Simulation summary

hexagonal Au2InGa2 (P6_3/mmc), (0001) surface, 12.8 Å film; r²SCAN; surface formation energy 0.79 J/m2
orthorhombic Pt2Si (Pnma), (010) surface, 3.6 Å film; SevenNet-l3i5 (machine-learned potential); surface formation energy 1.22 J/m2
SrAg2Si2 (I4/mmm), (100) surface, 6.6 Å film; vdW-DF-C09 (remark: doubtful: it includes the strain energy of another functional's geometry); surface formation energy 1.34 J/m2
orthorhombic LiP5 (Pna2_1), (100) surface, 5.3 Å film; PBE; surface formation energy 0.60 J/m2
tetragonal WRuO4 (P-42_1m), (001) surface, 5.7 Å film; PET-OMat-S (machine-learned potential); surface formation energy 1.80 J/m2
phenacite-type Ge3N4, (0001) surface, 7.7 Å film; PET-MAD-S 1.6 (machine-learned potential); surface formation energy 2.28 J/m2
tetragonal Li4NF (I4_1/a), (001) surface, 7.4 Å film; PBEsol+D3; surface formation energy 1.20 J/m2
cubic AgI (Fm-3m), (110) surface, 6.3 Å film; PET-MAD-S 1.6 (machine-learned potential); surface formation energy 0.31 J/m2
TiS (P-6m2), (11-20) surface, 8.2 Å film; PBE; surface formation energy 1.63 J/m2
tetragonal ThMn2Ge2 (I4/mmm), (100) surface, 8.0 Å film; SevenNet-l3i5 (machine-learned potential); surface formation energy 1.41 J/m2
B2 IrAl (Pm-3m), (110) surface, 12.7 Å film; r²SCAN (remark: doubtful: it includes the strain energy of another functional's geometry); surface formation energy 2.00 J/m2
tetragonal PtPd2 (I4/mmm), (001) surface, 5.9 Å film; WC (remark: doubtful: it includes the strain energy of another functional's geometry); surface formation energy 1.93 J/m2